Computed values

formula  symmetry  method  result
Cr2 Mn1 Se4  Fd$\bar{3}$m, cubic  r²SCAN  site moments (Mn) 4.24 μB; site moments (Cr) 3.05 μB; site moments (Se) -0.09 μB
C$_{12}$H$_{16}$Cl$_2$CuN$_8$  C2/c, monoclinic  r²SCAN+rVV10  site moments (Cu) 0.67 μB